DFT results

formula	symmetry	case	theory	remark	emission width at 300 K (hole capture at charge 0) [eV]
Al2MoO6	P42/mnm	Si on Al's site	r2SCAN with HSE06 band edges	further charges may be stable	0.61